{"formula": "La2Rh4CuBi3", "sg": "P-4m2", "xc": "hybrid DFT (HSE06)", "wavenumber of the lowest-lying optical phonon at the Brillouin zone centre (negative if imaginary) [cm⁻¹]": 34.86}